## CoF2(110), top Co atom (originally bonded to 5 F) carrying 2 acac (the surface has 2 F fewer), 1.25 nm² cell
r2SCAN+rVV10 results
remark: crowded by its periodic images
Bader charge of the Co atom: 1.50 e
total Bader charge of the ligands: -1.36 e
outward displacement of the Co atom: 0.20 Å
length of the Co atom's shortest bond to the surface: 2.03 Å
number of the Co atom's remaining bonds to the surface: 4

## polar orthorhombic hafnium dioxide (Pca2$_{1}$), Co in an interstitial position
r2SCAN results
Bader charge of the Co atom (defect charge -3): -0.50 e

## dizinc stannate (P4$_{1}$22), substitutional Co impurity at the Sn site
r2SCAN results
Bader charge of the Co atom (defect charge +1): 1.72 e
Bader charge of the Co atom (defect charge 0): 1.67 e
Bader charge of the Co atom (defect charge -1): 1.49 e